Simulation summary

## baddeleyite (ZrO2), Pd_Zr defect, charge -3, spin 1/2, about C1 symmetry, nucleus: O with 3 Zr at 2.06 to 2.20 Å and 1 Pd at 2.12 Å, 2.12 Å from the atom with the most spin
HSE results
net p spin on the atom (in its PAW sphere): 0.024 electrons

## Ga1 N1, Ca_Ga–Mg_Ga center, charge 0, spin 1, about C1 symmetry, nucleus: N with 3 Ga at 1.95 to 1.99 Å and 1 Ca at 2.27 Å, 3.85 Å from the atom with the most spin
HSE results
net p spin on the atom (in its PAW sphere): 0.494 electrons

## Al1 N1, Li_Al defect, charge +1, spin 3/2, about C3v symmetry, nucleus: N with 4 Al at 1.87 to 1.94 Å, 3.13 Å from the atom with the most spin
HSE results
net p spin on the atom (in its PAW sphere): 0.020 electrons

## tetragonal Hf1 O4 Si1 [I4_1/amd], Ti_Hf defect, charge -2, spin 1, about Cs symmetry, nucleus: O with 1 Si at 1.60 Å, 1 Hf at 2.15 Å and 1 Ti at 2.19 Å, 2.19 Å from the atom with the most spin, mean of 2 alike
HSE results
net p spin on the atom (in its PAW sphere): -0.001 electrons

## alpha-Al2O3 [R-3c], Hg on Al's site, charge 0, spin 1/2, about C1 symmetry, nucleus: O with 3 Al at 1.83 to 1.98 Å and 1 Hg at 2.05 Å, 4.13 Å from the atom with the most spin
HSE results
net p spin on the atom (in its PAW sphere): 0.185 electrons

## HfZrO4 [Pc], Al on Zr's site next to N on O's site, polar orthorhombic phase, Hf and Zr in alternate (001) planes, charge +1, spin 1/2, on the O site with 1 Hf and 2 Zr at a mean 2.11 Å, about C1 symmetry, nucleus: O with 1 N at 1.41 Å, 1 Zr at 2.16 Å and 1 Hf at 2.26 Å, 1.41 Å from the atom with the most spin
HSE results
net p spin on the atom (in its PAW sphere): 0.068 electrons

## BN [F-43m], C on B's site next to C on N's site, charge +1, spin 1/2, about Cs symmetry, nucleus: N with 1 C at 1.52 Å and 3 B at 1.58 to 1.60 Å, 2.43 Å from the atom with the most spin
HSE results
net p spin on the atom (in its PAW sphere): 0.024 electrons

## β-Ga2O3 [C2/m], Ca_Ga–Ga_i center, charge +1, spin 1/2, on the Ga site with 6 O at a mean 2.00 Å, about C1 symmetry, nucleus: O with 4 Ga at 1.89 to 2.11 Å, 1.89 Å from the atom with the most spin
HSE results
remark: this charge is never the stable one
net p spin on the atom (in its PAW sphere): 0.047 electrons